First-principles data

Se8 Sn1 Tl4 (No. 160), [0001] axis strained by -2.25%, remaining dimensions unchanged by PET-OMAD-S+D3(BJ) (machine-learned potential) -> strain energy 2.857 meV atom⁻¹, uniaxial stress σ (positive in tension) -1.516 GPa
Ni5 Ti1 (No. 65), (001)-plane biaxial strain: +1.5% by MEAM (force field) -> strain energy 4.553 meV atom⁻¹, average in-plane stress (tensile positive) 4.086 GPa
Ba2SnTe3 (C2/c), +1.5% biaxial strain in the (001) plane, other dimensions held by r2SCAN meta-GGA -> strain energy 3.702 meV atom⁻¹, average in-plane stress (tensile positive) 1.006 GPa
Rh3 Sb1 Zn2 (No. 164), [11-20] axis strained by -2.4%, remaining dimensions unchanged by PET-MAD-S 1.6 (machine-learned potential) -> strain energy 7.024 meV atom⁻¹, uniaxial stress σ (positive in tension) -6.756 GPa
Cd4 Mg1 S8 Zn3 (No. 156), uniaxial strain ε = +1.6% along [0001] by MACE-MPA-0 (machine-learned potential) -> strain energy 1.571 meV atom⁻¹, uniaxial stress σ (positive in tension) 1.350 GPa
Ba1 Hf1 S4 Sr1 (No. 65), (001)-plane biaxial strain: +1% by PET-MAD-S 1.6 (machine-learned potential) -> strain energy 1.756 meV atom⁻¹, average in-plane stress (tensile positive) 1.031 GPa
In5P2Bi2Sb (C2), +1.5% biaxial strain in the (001) plane by SG4 -> strain energy 2.827 meV atom⁻¹, average in-plane stress (tensile positive) 0.987 GPa
zinc-blende HgS, (001)-plane biaxial strain: +1.5% by MS1 -> strain energy 1.416 meV atom⁻¹, average in-plane stress (tensile positive) 0.635 GPa